orthorhombic MnNF in Pmn2_1, orthorhombic, uniaxial strain ε = -2% along [001] | PBEsol | D(E) averaged from about 0.4 eV below to about 0.4 eV above EF: 0.528 states/eV per atom | degree of spin polarisation around EF: -31.85 % | largest atomic spin magnetic moment: 2.931 Bohr magnetons | strain energy: 1.116 meV per atom | applied uniaxial stress (σ > 0 for tension): -1.540 GPa
orthorhombic lithium bismuth zirconium selenide LiBiZr2Se6 in Pmm2, orthorhombic, pressure: 1.5 GPa | LDA | volume: 27 Å3/atom
tetragonal lanthanum nickel zinc antimonide La2NiZnSb4 in P-4m2, tetragonal, pressure: 4 GPa | PBEsol | volume: 23 Å3/atom
tetragonal platinum sulfide PtS in P4_2/mmc, tetragonal, shear strain of +3.6% between the [110] and [001] directions | GFN1-xTB (tight binding) (remark: doubtful: it relaxed to a cell whose proportions differ from the given one's by over 8%; without LO-TO splitting) | maximum zone-center phonon frequency (no LO-TO splitting): 371 cm-1
SrB6 in Pm-3m | PBEsol | lowest ω_opt(Γ) (< 0 if imaginary): 162.2 cm-1
Ni in Fm-3m, spins alternating (111) planes | PBE (remark: doubtful) | D(E) averaged from about 0.4 eV below to about 0.4 eV above EF: 2.103 states/eV per atom
rhombohedral Ga5P3As2 in R3m, rhombohedral | PET-MAD-S 1.6 (machine-learned potential) | Hill-averaged shear modulus GH: 45.66 GPa | modulus of elasticity (Hill average): 113.0 GPa | C11: 140.9 GPa | C12: 41.66 GPa | C13: 32.35 GPa | C33: 151.1 GPa
monoclinic intermetallic MnFe3Co4 in Cm, monoclinic, +0.8% isotropic strain within the (001) plane | PBEsol | calculated Eg: 0.0 eV
tetragonal CdIBr in P4/nmm, tetragonal, at the lattice parameters of PbIBr | r²SCAN (remark: doubtful) | D(E) averaged from about 0.2 eV below to about 0.2 eV above EF: 0.098 states/eV per atom
monoclinic GeSi3 in Cm, monoclinic, uniaxial [100] strain of +1.5%, laterally clamped | PBEsol | mean nearest-neighbour distance: 2.378 Å | minimum first-shell distance around Si: 2.359 Å | distance from Si to its farthest first-shell neighbor: 2.439 Å
monoclinic cesium potassium silver antimonide Cs3KAg2Sb2 in Pm, monoclinic, +3% isotropic strain within the (001) plane | HSE06@PBE | calculated Eg: 1.6 eV
tetragonal cesium cadmium bromide Cs3CdBr5 in I4/mcm, tetragonal, at the lattice parameters of Cs3ZnBr5 | PBEsol (remark: doubtful) | direction-averaged hole mass mh (harmonic mean): 1.999 m₀